Calculated properties

Within PBEsol, Ir2PtCuAl8 (C222) (+2.4% uniaxial strain along [001], other dimensions held) (remark: doubtful: the average over energy may be far from the value at the Fermi level itself, and can even change the other way) is found to have a DOS within ~0.4 eV of E_F of 0.434 states/eV per atom.
MgCdSe2 (R3m) (-1% biaxial strain in the (10-10) plane) was studied in PBEsol, where its calculated direct gap E_g,dir equals 1.379 eV.
Within PBEsol, Zr3V3C4 (P3m1) is found to have a D_calc of 6.110 g/cm^3, an average distance from each atom to its closest neighbor of 2.124 Å, a unit cell dimension a of 3.140 Å, a c-axis lattice parameter of 15.10 Å and an average distance from the V site to its first coordination shell of 2.087 Å.
Within PBE, Fe3Al (Fm-3m) is found to have a volume of 11.8 Å3/atom.
Within rev-vdW-DF2, BiFeO3 (P4mm) (under 1 GPa) is found to have a unit cell dimension a of 3.708 Å, a c-axis lattice parameter of 4.711 Å, a D_calc of 8.019 g/cm^3, an average distance from each atom to its closest neighbor of 1.993 Å, a minimum first-shell coordination distance d_min of O of 1.855 Å and a longest O bond length in the first coordination shell of 1.962 Å. In experiments on BiFeO3 (rhombohedral R3c) at ambient pressure, the density is 8.33 g/cm³ (powder, X-ray density, XRD Rietveld).
Within PBE, RhCuAl4 (I422) (+2% uniaxial strain along [001]) (remark: doubtful: the k-mesh, or the interpolation on it, may be too coarse) is found to have a DOS within ~0.2 eV of E_F of 0.385 states/eV per atom.
sulphotsumoite (Bi3Te2S) ((0001) biaxial strain, ε = -2.4%) was studied in PBE+D3(BJ), where its ε_zz (z normal to the (0001) plane) equals 2.885 %.
Zn3GeO4 (Cm) was studied in rev-vdW-DF2, where its unit cell dimension a equals 5.614 Å, its length of lattice vector b equals 5.474 Å, its c-axis lattice parameter equals 6.988 Å, its D_calc equals 5.274 g/cm^3, its average distance from each atom to its closest neighbor equals 1.943 Å and its conventional unit-cell parameter β equals 102.7 degrees.